[DFT (r2SCAN)] V3Ni (space group Pm-3n), Mo substituting for V, 1 in 24: unit-cell parameter a = 4.646 Å, average nearest-neighbor distance at the 14-coordinate dopant site = 2.720 Å, relative variation of the volume per atom = 0.700 %
[DFT (r2SCAN)] BaPdCuSi (space group R3m), Ag substituting for Cu, 12.5% Ag: unit-cell parameter a = 4.278 Å, c-axis length = 16.95 Å, average nearest-neighbor distance at the 6-coordinate dopant site = 2.669 Å, relative variation of the volume per atom = 0.851 %